First-principles data

monoclinic VGaTe4 (space group P2/m, monoclinic), under uniaxial strain of -1.5% in the [001] direction by PW91 => density of states N(E) averaged over approximately EF ± 0.4 eV 0.578 states/eV per atom, highest spin moment of any atom 1.587 Bohr magnetons
zircon-type ScPO4 (space group I41/amd), -0.75% uniaxial strain along [110] by DFT-PBEsol => calculated direct gap Eg,dir 4.965 eV
Li2TaSbO6 (space group R3), +1.2% biaxial strain in the (11-20) plane by RPBE (remark: doubtful) => conduction-band effective mass 0.67 m0
Au3Ag (space group Pmmn) by DFT-PBEsol => volume per atom 16.9 Å^3/atom
orthorhombic GeTiO4 (space group Cmmm, orthorhombic) by SCAN => calculated band gap 1.72 eV
orthorhombic Ag2Mg (space group Cmcm, orthorhombic) by DFT-PBEsol => E_form -0.19 eV per atom
rhombohedral Bi2Pb4S5Te2 (space group R-3m, rhombohedral) by r²SCAN+rVV10 => volume per atom 28.5 Å^3/atom
Zr3VS8, sheet by DFT-PBEsol => WF 5.82 eV
trigonal PtCo2Si6 (space group P-3m1, trigonal) by DFT (LDA) => density of states N(E) averaged over approximately EF ± 0.2 eV 0.248 states/eV per atom
tetragonal NbHfO4 (space group P-4m2, tetragonal) by DFT-PBEsol => density of states N(E) averaged over approximately EF ± 0.2 eV 0.649 states/eV per atom
FeCoSi4 (space group P4/mmm) by MACE-MPA-0 (machine-learned potential) => energy per atom referenced to the R-3m atomic arrangement -4.766 meV atom⁻¹
monoclinic NiMoGeSi (space group P21/m, monoclinic) by DFT-PBEsol (remark: doubtful: it includes the strain energy of another functional's geometry) => E_form -0.30 eV per atom